Calculated properties

tetragonal Pd3Cu2(001) (space group P4/mmm), film 9.0 angstroms in thickness by HSEsol → work function Φ 5.2 eV
triclinic CuS2C2O6F6 (space group P-1), 2D form, 2-layer-thick film by LDA (remark: doubtful) → work function Φ 6.7 eV
monoclinic Nb4W3(010) (space group Cm), film 6.4 angstroms in thickness by EV93 → work function Φ 3.4 eV
tetragonal TiAlN(100) (space group I-4m2), film 8.3 angstroms in thickness by rMS-RPBEl → work function Φ 3.2 eV
monoclinic Ir3Zn7(110) (space group C2/m), film 14.7 angstroms in thickness by r²SCAN → work function Φ 4.4 eV
tetragonal Ru4RhPt3(110) (space group P4mm), film 3.8 angstroms in thickness by LDA → work function Φ 5.3 eV
triclinic W2Mo13(001) (space group P-1), film 12.8 angstroms in thickness by HSE06 (remark: doubtful: a label or description may not fit the structure that was computed) → work function Φ 3.8 eV
tetragonal VRuAg2(101) (space group P4/nmm), film 8.6 angstroms in thickness by r²SCAN → work function Φ 4.3 eV
orthorhombic Ca3Pd2Au(010) (space group Cmmm), film 14.8 angstroms in thickness by r2SCAN+SOC → work function Φ 2.8 eV
monoclinic SrCu3Ge2(110) (space group C2/m), film 7.8 angstroms in thickness by r2SCAN+D3(BJ)-ATM → work function Φ 3.4 eV
FePt2, (10-10) film, about 13 Å thick by PBEsol → work function Φ 5.2 eV
orthorhombic CoNiB(010) (space group Fdd2), film 6.9 angstroms in thickness by HSE06 → work function Φ 5.1 eV
rhombohedral Po(10-10) (space group R-3m), film 6.9 angstroms in thickness by HSE06 (remark: doubtful) → work function Φ 4.7 eV
hexagonal MoRuGe(11-20) (space group P-6m2), film 8.4 angstroms in thickness by r2SCAN+D3(BJ)+SOC → work function Φ 4.6 eV
tetragonal PtCu3(100) (space group I4/mmm), film 3.7 angstroms in thickness by MVS → work function Φ 4.7 eV
YPdGa (space group Pnma), (001) surface, 7.5 Å film by PBEsol → work function Φ 3.3 eV